Task: estimate the r2SCAN shifted to the HSE06 gap with spin–orbit coupling result for tetragonal Cs₃Ca₂I₂Cl₅ (I4/mmm, tetragonal).
Answer: onset of direct absorption at 1 per μm 5.51 eV, calculated onset above band gap 0.21 eV, onset of direct absorption at 10 per μm 5.99 eV, direct absorption at 589 nm 0.00 per μm and efficiency of an ideal solar cell 0.5 μm thick by direct absorption 0.0 %

Task: estimate the r2SCAN meta-GGA result for orthorhombic Sc₂HfAu₃ (Cmmm, orthorhombic).
Answer: states at Fermi level with spin-orbit coupling 0.77 per eV per atom